First-principles data

(010)-oriented Cd2ZnSeTe2 surface [Imm2], thickness t = 6.5 Å by LDA → surface formation energy 0.42 J/m^2
CsAg3S2 [C2/m], (100) surface, 21.9 Å film by r2SCAN → surface formation energy 0.45 J/m^2
(11-20)-oriented Zn3SSeTe surface [P3m1], thickness t = 4.0 Å by MACE-MPA-0 (machine-learned potential) → surface formation energy 0.18 J/m^2
(110)-oriented rock-salt scandium monosulfide surface [Fm-3m], thickness t = 9.1 Å by r2SCAN+rVV10 (remark: doubtful: it includes the strain energy of another functional's geometry) → surface formation energy 1.32 J/m^2
(10-10)-oriented NiAs-type SnCu surface, thickness t = 7.3 Å by SevenNet-0 (machine-learned potential) → surface formation energy 0.51 J/m^2
(010)-oriented In3GaP2As2 surface [Cm], thickness t = 10.4 Å by PBEsol → surface formation energy 0.62 J/m^2
wurtzite CdTe [P63mc], (10-10) surface, 3.9 Å film by PET-OMat-S (machine-learned potential) → surface formation energy 0.16 J/m^2
RuIr5 [C2/m], (010) surface, 16.2 Å film by LDA → surface formation energy 3.60 J/m^2